DFT results

Compound	Space group	System	Theory	Remark	Result
W2MoSiC4	P3m1	-	DFT (r2SCAN)	-	volume 12.1 Å³ per atom
ScNb2Mn3	P4/mmm	-	SCAN	doubtful: the cells may be in different spin or electronic states, so their differences needn't come from the stated change	density of states within about 0.2 eV of the Fermi level 1.095 states/eV per atom; spin polarisation near the Fermi level -33.54 %; largest spin moment on one atom 2.808 μB
NaCdPO4	I-4	+1.5% biaxial strain parallel to (100)	DFT (r2SCAN)	without LO-TO splitting	highest zone-center phonon frequency 1015 cm⁻¹
LaAlF6	R-3	-	r²SCAN0	-	computed band gap 10.59 eV
CuPb2As3	Cc	-1.5% biaxial strain parallel to (010)	DFT (PBEsol)	-	volume 26.6 Å³ per atom
ordered AlAs0.25Sb0.75	Pmm2	-	LAK	doubtful: it includes the strain energy of another functional's geometry	formation energy -0.30 eV per atom
NaLuRuH6	F-43m	-	PET-OMAD-S (machine-learned potential)	-	shear modulus (Hill average) 34.26 GPa; Young's modulus (Hill average) 87.50 GPa; elastic constant C11 112.4 GPa; elastic constant C12 41.93 GPa; elastic constant C44 33.64 GPa; Poisson's ratio (Hill average) 0.277
CaRhGe3	I4mm	-	rSCAN	-	density of states within about 0.2 eV of the Fermi level 0.337 states/eV per atom
Zr3S2Se2Te2	P3m1	-	r²SCAN+D3(BJ)	-	density of states within about 0.2 eV of the Fermi level 0.179 states/eV per atom
L12 CrPt3	Pm-3m	-	PBEsol+DMFT	-	largest lasting moment of a d shell in the paramagnet 3.529 μB; largest instantaneous moment of a d shell 3.771 μB
ZrTiSi2	Pmn21	-	DFT (r2SCAN)	-	resistivity at 300 K 22.4 μΩ cm
NaAlAsH	P63mc	-	DD-PBE0	-	computed band gap 3.03 eV
VTi2W3	P4/mmm	-	DFT (PBEsol)	-	elastic constant C33 289.6 GPa; elastic constant C44 47.36 GPa; Poisson's ratio (Hill average) 0.396; longitudinal speed of sound in a polycrystal 4.709 km/s; transverse speed of sound in a polycrystal 1.953 km/s; elastic Debye temperature 266.4 K
InSbGeTe4	R3m	-	r²SCAN+rVV10	-	volume 30.3 Å³ per atom
Nb3Au2	I4/mmm	-2.4% biaxial strain in the (001) plane	DFT (r2SCAN)	-	density of states within about 0.2 eV of the Fermi level 0.682 states/eV per atom; energy relative to the unstrained cell 18.31 meV/atom; mean in-plane stress, positive in tension -6.766 GPa
BSi2Bi	I-42d	-	DFT (PBEsol)	-	computed band gap 0.00 eV
LuIn2GaO6	P-6m2	-	hybrid DFT (HSE06)	-	computed smallest direct gap 3.273 eV
BaTa2O6	P4/mmm	-	SevenNet-l3i5 (machine-learned potential)	-	volume 14.5 Å³ per atom
tetragonal Ag2CdI4	I-42m	-	DFT (r2SCAN)	-	formation energy -0.63 eV per atom
AgAlF6	R-3	-	hybrid DFT (HSE06)	-	volume 12.6 Å³ per atom
CaHgO2	P63/mmc	-	vdW-DF2	-	lowest optical phonon at the zone centre (negative if imaginary) 24.74 cm⁻¹
RbNa2LaI6	R3	-	SevenNet-l3i5+D3(BJ) (machine-learned potential)	without LO-TO splitting	highest zone-center phonon frequency 146 cm⁻¹
MoIr2Ga	P4/mmm	-	DFT (PBEsol)	-	lowest optical phonon at the zone centre (negative if imaginary) 100.8 cm⁻¹; resistivity from phonons at 300 K (in the basal plane) 12.09 μΩ cm; resistivity from phonons at 300 K (along c) 9.892 μΩ cm; electron-phonon coupling constant λ 0.489; electrons' mean free path at 300 K 12.56 nm
ordered Ga0.5Al0.5N	R3m	+2% biaxial (0001) strain at constant perpendicular cell length	B3LYP	-	computed band gap 4.20 eV
Ti2Pt2InSb	I-42d	-	DFT (PBEsol)	doubtful	mean electron effective mass 0.69 electron masses
Zn3Hg3Se5Te	P3m1	-	DFT (r2SCAN)	-	lowest optical phonon at the zone centre (negative if imaginary) 15.96 cm⁻¹
Ti2ZrS4Se2	P3m1	constrained to the Hf2ZrS4Se2 lattice	rVV10	without LO-TO splitting	highest zone-center phonon frequency 310 cm⁻¹
TiMo3Si2C6	P3m1	+1.5% [0001] uniaxial strain	MACE-MPA-0 (machine-learned potential)	-	energy relative to the unstrained cell 1.147 meV/atom; uniaxial stress, positive in tension 2.025 GPa
CaFe2Al3	P4/mmm	-	PBEsol+DMFT	-	largest lasting moment of a d shell in the paramagnet 1.155 μB; largest instantaneous moment of a d shell 1.981 μB; mass enhancement of the quasiparticles 2.530
SrCa2LaNi	P4/mmm	-	r²SCAN+rVV10	-	density of states within about 0.2 eV of the Fermi level 0.725 states/eV per atom
AuNi2Zn	I-4m2	constrained to the AuCu2Zn lattice	PBEsol+DMFT	-	largest lasting moment of a d shell in the paramagnet 0.347 μB; largest instantaneous moment of a d shell 0.988 μB; mass enhancement of the quasiparticles 2.153
Ca2PdAu	Fm-3m	-0.5% biaxial strain in the (110) plane	PET-OMat-S (machine-learned potential)	-	lowest optical phonon at the zone centre (negative if imaginary) 47.82 cm⁻¹